O7SeTe2 (Pnma, #62); r²SCAN+D4; cell volume per atom: 15 A^3/atom
BaP2Zr (R-3m, #166); r2SCAN meta-GGA; net magnetization: 0.0 μB per atom
half-Heusler CoNbSb (F-43m, #216); r2SCAN meta-GGA; calculated density: 8.64 g/cm3; energy relative to competing phases: 159 meV/atom; cohesive energy per atom: 4.76 eV atom⁻¹; DOS(E_F): 1.14 per eV per atom [measured: density = 8.866 g/cm³ (half-Heusler, polycrystal, from lattice constant, hot pressed at 1100 C, X-ray density)]
BaMg2Se3 (Immm, #71); HSE06 hybrid DFT; theoretical smallest valence-to-conduction band separation at the same k-point: 2.78 eV